DFT results

Within GGA-PBEsol, Sn2ScLa2 [Immm] is found to have a density of states within about 0.2 eV of the Fermi energy of 1.005 states/eV per atom, a G_VRH of 36.75 GPa, a Young's modulus (Voigt–Reuss–Hill average) of 92.03 GPa, a Drude plasma energy ħω_p averaged over directions of 2.243 eV, a mean ρ_0 × λ over crystal directions of 27.05 10⁻¹⁶ Ω m² and an isotropic Poisson ratio (VRH) of 0.252. Within MS-PBEl, Pb3ZnO4 [Pmm2] is found to have an electron band mass of 0.76 m₀.